First-principles data

r²SCAN+U predicts that magnesium iron molybdenum oxide (Mg8FeMo15O32) (R-3m, no. 166) has a bulk modulus of 159 GPa.
r²SCAN+rVV10 predicts that ZnPdB2O6 (P21/c, no. 14) has a bulk modulus of 181 GPa.
r2SCAN predicts that Ni6AcLa2B6C3 (I4/mmm, no. 139) has a bulk modulus of 169 GPa.
r²SCAN+U gives Mn2Ca3Si4O14 (C2/c, no. 15) a bulk modulus of 98 GPa.
r²SCAN+rVV10 predicts that KBa5Sc4Sn4 (P4/mmm) has a bulk modulus of 19 GPa.
r²SCAN+rVV10 gives In5LiSe4S4 (F-43m, no. 216) a bulk modulus of 58 GPa.
r²SCAN+rVV10 gives strontium yttrium silicide (SrY3Si4) (P-1, no. 2) a bulk modulus of 80 GPa.
r2SCAN predicts that lithium magnesium oxide (Li4Mg3O5) (R-3m, no. 166) has a bulk modulus of 124 GPa.